DFT results

SevenNet-l3i5 (machine-learned potential) predicts that Al$_{2}$NP (space group P3m1) (biaxially strained by +0.5% in the (0001) plane) has a lowest optical phonon frequency at Γ (imaginary shown as negative) of 143.8 cm⁻¹.
GFN1-xTB (tight binding) gives hexagonal indium nitride (uniaxially strained by -1% along [0001]) a lowest optical phonon frequency at Γ (imaginary shown as negative) of 67.10 cm⁻¹.